Computed values

## Cu1 K2 S4 V1 (Fddd)
DFT-r2SCAN results
total magnetic moment per atom: 0.00 μB/atom

## Ni6 Zn1 (R-3)
DFT-r2SCAN results
total magnetic moment per atom: 0.50 μB/atom

## beta-calcium tetraborate
DFT-r2SCAN results
total magnetic moment per atom: 0.00 μB/atom

## S3 Se1 W2 (P-6m2)
r2SCAN+D4 results
total magnetic moment per atom: 0.00 μB/atom

## Ca1 Cl1 Mn1 N1 (Pmmn)
DFT-r2SCAN results
total magnetic moment per atom: 0.00 μB/atom

## Pd3Pb2Sb (P63/mmc)
DFT-r2SCAN results
total magnetic moment per atom: 0.00 μB/atom

## Co1 Cs1 S3 Y1 (Cmcm)
r2SCAN+rVV10 results
total magnetic moment per atom: 0.00 μB/atom

## O9 Ta2 V4 (C2/c)
r2SCAN+U results
total magnetic moment per atom: 0.00 μB/atom

## Cd4 K1 P3 (R-3m)
r2SCAN+rVV10 results
total magnetic moment per atom: 0.00 μB/atom

## nickel diphosphide (Pbca)
DFT-r2SCAN results
total magnetic moment per atom: 0.00 μB/atom

## Pt2In2O7 (Fd-3m)
DFT-HSE06 results
total magnetic moment per atom: 0.00 μB/atom

## yttrium nickelate (Pnma)
DFT-r2SCAN results
total magnetic moment per atom: 0.20 μB/atom

## Co1 Fe2 (P4/mmm)
DFT-r2SCAN results
total magnetic moment per atom: 2.42 μB/atom

## Al1 B4 Co4 (Immm)
DFT-r2SCAN results
total magnetic moment per atom: 0.00 μB/atom

## Ir2 Ni2 Rh1 (Cm)
r2SCAN+rVV10 results
total magnetic moment per atom: 0.00 μB/atom

## Al2 Cd3 Mg1 Na2 Te8 (P-4)
DFT-HSE06 results
total magnetic moment per atom: 0.00 μB/atom

## Cr1 Ir2 O6 (P4_2/mnm)
r2SCAN+U results
total magnetic moment per atom: 0.00 μB/atom

## Sr2PtAs2 (Cmc21)
r2SCAN+rVV10 results
total magnetic moment per atom: 0.00 μB/atom

## Rb2MgI4 (P21/m)
r2SCAN+rVV10 results
total magnetic moment per atom: 0.00 μB/atom

## Cd1 Te4 Zn3 (P-43m)
HSEsol results
total magnetic moment per atom: 0.00 μB/atom

## Mg3 Rb2 Te4 (Ibam)
r2SCAN+rVV10 results
total magnetic moment per atom: 0.00 μB/atom

## lithium tantalate (Pnma)
r2SCANh results
total magnetic moment per atom: 0.00 μB/atom

## F6 O1 Rb2 W1 (Cm)
r2SCAN+U+rVV10 results
total magnetic moment per atom: 0.00 μB/atom

## RuIr3O8 (Immm)
DFT-r2SCAN results
total magnetic moment per atom: 0.04 μB/atom